First-principles data

| Formula | Case | Theory | Remark | log₁₀ of the reaction probability per gas-surface collision at 300 °C, without blocking by the layer |
|---|---|---|---|---|
| the reaction MoBr4* → MoBr3* + Br* on Mo(110) precovered with 10.7 H per nm² | 1.12 nm² cell | harmonic transition-state theory on RPBE//rev-vdW-DF2 | any barrier to entering the layer is left out; may be too fast, as any rise to the separated fragments isn't counted | 0.0 |